[HSE06] low-density amorphous structure of InGaZnO4 at 5.24 grams per cubic centimetre, O vacancy holding one H (charge 0; as H on metal; the missing O was bonded to 1 In, 1 Ga and 1 Zn; nearest metals In at 1.5 Å, Ga at 1.8 Å, Zn at 2.2 Å, Zn at 3.4 Å and Zn at 3.5 Å) (remark: not checked against measurements; a learned potential made the glass): energy above the average of the two neighbouring charge states (positive values indicate a form that is never stable) = 0.77 eV